Q: What does one-shot HSE06 on r2SCAN+rVV10 orbitals and geometries give for a free-standing (-111) film of 5 cation layers cut from monoclinic (P21/c) ZrO2 (with 6 H2O taken up on each face per 44 Å² cell) (remark: not checked against measurements; some molecules are loosely bound and turn easily; sensitive to the arrangement of H; the k-mesh can miss a band edge)?
A: The ionisation energy (mean of both faces) is 7.03 eV, the electron affinity (mean of both faces) is 1.60 eV and the computed band gap (counting any surface states) is 5.42 eV.

Task: estimate the r2SCAN+rVV10//rev-vdW-DF2 result for CH4* → CH3* + H* on Al/Ni-terminated NiAl(110) (remark: the same calculation in rev-vdW-DF2 missed its lab check).
Answer: activation barrier from the adsorbed reactant 1.30 eV and energy of the transition state relative to the gas-phase reactant 1.18 eV

Q: What does ωB97M-V//PBE0-D3(BJ) give for the gas-phase reaction GaEtCl2 → GaHCl2 + C2H4 (remark: this method missed its lab check)?
A: The activation enthalpy at 298 K (one step) is 197.7 kJ/mol, the Gibbs energy of activation at 298 K and 1 bar (one step) is 203 kJ/mol, the Gibbs energy of activation at 500 K and 1 bar (one step) is 206 kJ/mol and the Gibbs energy of activation at 700 K and 1 bar (one step) is 208 kJ/mol.

Q: What does HSE06 give for interstitial C in a stack of monoclinic HfO2(010) sandwiched between TiN(001) electrodes (2.1 Å from the electrode's outer plane at interface 1, 9.4×10¹³ per cm²) (remark: one site in one model; the defect moves or rebonds away from this site; includes another atom's leaving its site)?
A: The number of Bader electrons that the electrode gains from the defect is -1.65 and the Bader charge of the C atom is -1.82 e.

Q: What does optB88-vdW//rev-vdW-DF2 give for a (213) slab of tetragonal vanadium trialuminide (VAl3) (space group I4/mmm) (outer planes as cut: Al/Al/Al/V at depths of 0.0/0.4/0.7/1.1 Å, axes: 3.8 × 3.8 × 8.3 Å) (remark: not checked against measurements)?
A: The surface energy (at mid-range chemical potentials) is 1.73 J/m².

Task: estimate the r2SCAN ΔSCF result for a Ga atom (with a share of the trapped electrons; neighbours O at 1.95, 1.97, 1.98 and 2.21 Å; nearest metal Ga at 2.51 Å; 3.36 Å from the defect) at interstitial H (charge -1; as a hydroxyl; nearest metals Ga at 2.4 Å, Ga at 2.6 Å, Ga at 2.7 Å, Ga at 2.8 Å and Ga at 2.9 Å) in amorphous Ga2O3 (remark: not checked against measurements; a learned potential made the glass; metals trap two of the electrons, and in HSE06 such forms are almost never as stable as charge +1; includes a lasting rearrangement of the glass; without the cell's charged background, about 0.2 eV higher per unit of positive charge).
Answer: core-level Ga 2p binding-energy shift (relative to its element's mean in the defect-free film) -0.36 eV

Q: What does HSE06 ΔSCF on r2SCAN+rVV10 geometries give for an F atom (bonded to W, and to Hf of the surface; one of 2 alike) of intact adsorbed WF6 on bare monoclinic HfO2(-111) (coverage 0.76 per nm²) (remark: not checked against measurements; at best metastable, as a reacted form is lower)?
A: The core-level F 1s binding-energy shift (relative to F bonded to W in gaseous WF6) is -3.23 eV.

Task: estimate the PBEsol result for polar o-Hf0.5Zr0.5O2 with 6.25% of the cations replaced by Si (clamped to the polar phase's (001) plane at -1% biaxial strain, in its own lowest orientation, one quasi-random Hf15Zr15Si2O64 cell) (remark: not checked against measurements).
Answer: shortest edge of the pseudocubic cell 4.968 Å, middle edge of the pseudocubic cell 5.038 Å and longest edge of the pseudocubic cell 5.230 Å

Q: What does r2SCAN ΔSCF on r2SCAN+rVV10 geometries give for a Cl atom (in ClMoO2; bonded to Mo, and to Y of the surface) of reacted MoO2Cl2 (split into ClMoO2 (on O and Y) and Cl (on Y)) on pristine bixbyite-type Y2O3(111) (coverage 0.52 per nm²) (remark: its lab check passed, but had no case like this; other products may be lower)?
A: The core-level Cl 2p3/2 binding energy (from the vacuum level of the adsorbate-free surface, calibrated to one measured line) is 203.34 eV.

Task: estimate the PBEsol result for interstitial O at the asymmetric 35.4° grain boundary (1 -4 1)/(-11 -4 5) (Σ27) in bcc W (site ranked 3 of 88 from the most stable by a learned potential, 0.78 solute atoms per nm²) (remark: not checked against measurements).
Answer: segregation energy from its most stable site in bulk W (negative if bound) -3.17 eV

Task: estimate the LAK on r2SCAN geometries result for an O atom (bonded to 2 In and 1 Zn; to 2 In and 2 Zn without the defect; 3.39 Å from the defect) at an O vacancy holding one H (charge -1; as H on metal; the missing O was bonded to 2 In and 1 Zn; nearest metals In at 1.9 Å, Zn at 2.1 Å, In at 2.2 Å, In at 3.2 Å and Zn at 3.6 Å) in amorphous In-Zn oxide (In:Zn = 1:1) (remark: such values missed their lab check; a learned potential made the glass; the structure isn't a minimum in HSE06; it may ionize in a larger cell; metals trap two of the electrons, and in HSE06 such forms are almost never as stable as charge +1).
Answer: quadrupole coupling C_Q of ¹⁷O -1.79 MHz

Task: estimate the HSE06 result for Mg on Hf's site in HfZrO4 (space group Pc) (polar orthorhombic phase, Hf and Zr in alternate (001) planes, charge -1, spin 1/2, about C1 symmetry, nucleus: Zr with 7 O at 2.01 to 2.28 Å, 2.28 Å from the atom with the most spin) (remark: the isotropic part is numerically unsure by about 3 MHz; the isotropic part lacks core polarization).
Answer: isotropic ⁹¹Zr hyperfine coupling a 8.83 MHz

Q: What does r2SCAN+rVV10 give for rock salt GaN with Ca on 33.3% of the cation sites and Ta on 16.7% of the cation sites (stress-free, one quasi-random Ga24Ca16Ta8N48 cell)?
A: The effective coordination number of Ga is 4.3, the mean bond length of Ga is 2.042 Å, the effective coordination number of Ta is 4.8, the mean bond length of Ta is 2.058 Å, the effective coordination number of Ca is 5.5 and the mean bond length of Ca is 2.414 Å.

Q: What does rev-vdW-DF2 give for the loss of one O atom from adsorbed CH3O to the Ir(211) surface, leaving CH3* and O*?
A: The C-O distance in the transition state (breaking bond) is 1.86 Å, the magnitude of the transition state's imaginary frequency (rigid slab) is 626 cm-1, the net Bader charge on the adsorbate in the transition state is -0.45 e and the zero-point correction to the forward barrier is -0.10 eV.

Q: What does harmonic transition-state theory on rev-vdW-DF2 give for the reaction Ru(C6H6)(chd)* → Ru(cyclo[CH2CHCHCHCHCH])(C6H6)* + H* on Ru(0001) precovered with 5.0 O per nm² (1.59 nm² cell, chd: 1,3-cyclohexadiene) (remark: this method missed its lab check on clean surfaces' barriers; any barrier to entering the layer is left out; may be too fast, as any rise to the separated fragments isn't counted)?
A: The log10 of the reaction probability per collision from the gas (300 °C, if the layer doesn't block it) is -1.9.

Task: estimate the HISS result for H added to a Ga vacancy near the interface of amorphous SiO2 on amorphous InGaZnO4 (2.6 Å into the amorphous InGaZnO4 from interface 1) (remark: one site in one model; the same calculation in HSE06 missed its lab check).
Answer: transition level above valence band of amorphous InGaZnO4 (+1/0) 1.78 eV